DFT results

Crystal, Space group, System, observed, Theory, Remark, m_e* [m0]
ordered Mg₀.₅Cd₀.₂₅Hg₀.₂₅Te, I4̄, "+3% biaxial strain in the (001) plane, other dimensions held", -, TASK, -, 0.24
N-niobia, -, -, Nb2O5 (phase not stated): electron mass 3 m_e (density-of-states), DFT (PBEsol), -, 0.64
Mg3Ga3Si2SbO14, P321, -, -, HSE06 hybrid DFT, -, 0.38
N (elemental nitrogen), P1̄, "+1.5% uniaxial strain along [010], other dimensions held", -, r2SCAN+D3(BJ), -, 1.33
C₂H₆N₄Se₂, P2₁/c, at 1.5 GPa, -, r2SCAN+D3(BJ)-ATM, -, 2.92
YHCl2, P63/mmc, +0.5% uniaxial strain along [1-100], -, r2SCAN+D3(BJ), -, 1.49
Sb₄N₆Se, Pnnm, -, -, DFT (PBEsol), doubtful: the gap is so narrow that the bands may be inverted, 0.24
B6NAs5, Pmm2, -, -, r2SCAN meta-GGA, -, 0.37
Ba₂Sr₄N₃H₃, C2/m, +0.5% biaxial strain in the (010) plane, -, HSE03, -, 0.59
CdSiF₆, R3̄, -, -, MS2, -, 0.59
C₁₆H₁₁IO, P1, -, -, TM, doubtful, 5.46
TaCl₃Br, C2/m, -, -, optB88-vdW, -, 2.11